Simulation summary

When Mg2Si [Fm-3m] (+2.4% uniaxial strain along [111]) is calculated with DFT (PBEsol), the elastic strain energy is 3.737 meV/atom and the uniaxial stress σ (positive in tension) is 2.461 GPa.
We ran MACE-MPA-0 (machine-learned potential) on Mn4N [Pm-3m] (+1.6% uniaxial strain along [111]) and found that its elastic strain energy is 1.911 meV/atom and its uniaxial stress σ (positive in tension) is 3.644 GPa.